Calculated properties

As1 B5 P3 Sb1 in R3m, rhombohedral | r²SCAN+D4+SOC (remark: doubtful: the gap is so narrow that the bands may be inverted) | hole effective mass (harmonic mean over directions) 0.336 mₑ
Ag2 Ga1 S4 Sc1 in I-4, tetragonal | MS-B86bl | hole effective mass (harmonic mean over directions) 2.257 mₑ
MgCdSi2As4 in I-4 | DFT-PBEsol | hole effective mass (harmonic mean over directions) 0.198 mₑ | isotropic shear modulus μ (Hill approximation) 29.55 GPa | Young's modulus (Voigt–Reuss–Hill average) 77.00 GPa | stiffness matrix element C11 98.63 GPa | stiffness matrix element C12 49.44 GPa
As2 Ga4 P1 Sb1 in Pmm2, orthorhombic | DFT-PBEsol (remark: doubtful: the gap is so narrow that the bands may be inverted) | hole effective mass (harmonic mean over directions) 0.056 mₑ
Al1 O1 P1 Se1 Te2 in P1, triclinic | DFT-PBEsol | hole effective mass (harmonic mean over directions) 0.730 mₑ | isotropic shear modulus μ (Hill approximation) 10.61 GPa | Young's modulus (Voigt–Reuss–Hill average) 26.50 GPa | max. Γ phonon freq. (computed cell) 913.3 1/cm | formation energy referenced to the P1 phases of AlPOSe3 and AlPOTe3 11.86 meV per atom | Poisson's ratio (Hill) 0.249
B3 Ca4 N6 Na1 in Im-3m, cubic | SG4 | hole effective mass (harmonic mean over directions) 0.772 mₑ | isotropic shear modulus μ (Hill approximation) 48.78 GPa | Young's modulus (Voigt–Reuss–Hill average) 123.6 GPa | stiffness matrix element C11 203.1 GPa | stiffness matrix element C12 31.16 GPa
Cs3Rb3Au4I2 in C2/m | DFT-PBEsol (remark: doubtful) | hole effective mass (harmonic mean over directions) 1.566 mₑ
KAlSe2 in I-42d | DFT (LDA) | hole effective mass (harmonic mean over directions) 0.606 mₑ | stiffness matrix element C11 76.45 GPa | stiffness matrix element C12 27.07 GPa | stiffness matrix element C13 21.69 GPa | stiffness matrix element C33 26.00 GPa | stiffness matrix element C44 15.26 GPa